Computed values

| Crystal | Case | Method | Remark | Relaxation volume in charge state +1 with the Fermi level at the valence band maximum [Å³] | Relaxation volume in charge state +1 with the Fermi level at the conduction band minimum [Å³] | Gradient of formation energy against tensile biaxial strain, (001) plane, charge +1, p-type limit (EF at VBM) [meV/%] | Rate of change of the formation energy with uniaxial-stress tensile strain along [100], q = +1, Fermi energy at the valence band edge, lowest value over orientations [meV/%] | Formation energy change per unit tensile strain under [100] uniaxial stress, highest value over orientations, q = +1, EF at the valence band maximum [meV/%] |
|---|---|---|---|---|---|---|---|---|
| 4H-silicon carbide | complex formed by Cl incorporated on the C sublattice and Al incorporated on the Si sublattice, most stable geometry for each charge state | r²SCAN | not checked against measurements | 14.0 | 14.3 | -450 | -187 | -166 |